Computed values

## K4MgO12Pu3 (Im-3m)
DFT (r2SCAN) results
average electron effective mass: 3.30 m_e

## ordered PtBr0.5Cl0.5 (R3m)
r²SCAN+rVV10 results
ΔH_f: -0.35 eV atom⁻¹

## ordered Cd0.5Zn0.5O (Cm)
r²SCAN shifted to the HSE06 gap results
RI (long-wavelength limit): 2.18
electronic part of the relative permittivity (ε_el): 4.75
index of refraction at 589 nm: 2.34
Δn(λ → ∞): 0.022
birefringence at a wavelength of 589 nm: 0.078
direct absorption edge (α = 1 μm⁻¹): 1.63 eV

## CaScPt2Zn2 (P-3m1)
DFT (r2SCAN) results
imaginary part of the interband dielectric function at 0.5 eV: 35
imaginary part of the interband dielectric function at 0.75 eV: 22
imaginary part of the interband dielectric function at 1 eV: 18
imaginary part of the interband dielectric function at 1.25 eV: 16
imaginary part of the interband dielectric function at 1.5 eV: 17
imaginary part of the interband dielectric function at 2 eV: 12